| formula | symmetry | case | functional | quadrupole coupling eQVzz/h of ¹²¹Sb [MHz] | net spin on the atom (in its Voronoi cell) [electrons] |
|---|---|---|---|---|---|
| diamond cubic Si | Fd-3m | Sb on Si's site next to interstitial C, charge 0, spin 1/2, about Cs symmetry, nucleus: Sb with 4 Si at 2.57 to 2.67 Å, part of the defect, 3.29 Å from the atom with the most spin | PBEsol on HSE06 geometries | -86.8 | 0.036 |
| sinoite (disilicon dinitride oxide) | - | silicon-site antimony (SbSi), charge 0, spin 1/2, about C1 symmetry, nucleus: Sb with 1 O at 1.98 Å and 3 N at 1.99 to 2.02 Å, part of the defect and with the most spin | DD-PBE0 on HSE06 geometries | 186 | 0.384 |